According to HSE06, Pb2CdS2Se (P3m1) has a calculated lowest direct band-gap energy E_dir of 1.179 eV and a harmonic average of the effective mass of holes over crystal directions of 0.417 m0.
According to HSE06, NaBaAgGeSe4 (I-4) (cell parameters taken from NaBaAgSnSe4) has a calculated lowest direct band-gap energy E_dir of 2.137 eV.
According to HSE06, the scandium indium nitride ScInN2 (P4/nmm) has a calculated lowest direct band-gap energy E_dir of 1.716 eV.
At the GW (G0W0@r2SCAN) level, GeClI (Pnma) (on the lattice of SnClI) shows a calculated lowest direct band-gap energy E_dir of 3.469 eV.